compound  system  method  remark  stable charge state q at E_F = E_V (GaN) [e]  stable charge state for the Fermi level at the GaN conduction band minimum [e]
O_N at a two-Si-backed N dangling-bond site near the interface of Si₃N₄ with the polar faces of GaN  GaN(0001̄)/a-Si₃N₄, N face, interface 2, distance 2.5 Å into a-Si₃N₄  TASK  one site in one model; shallow levels aren't counted; its depth differs with its charge  1  0.00
interstitial O near the Al₂O₃/GaN(0001) interface  interface 2: N-polar GaN (0001̄) vs. amorphous Al₂O₃, site 2.9 Å inside the Al₂O₃, bonded to 2 Al + 1 O when charged 0, to 4 Al when charged -2  r2SCAN  one site in one model; shallow levels aren't counted; its depth differs with its charge  0.00  -2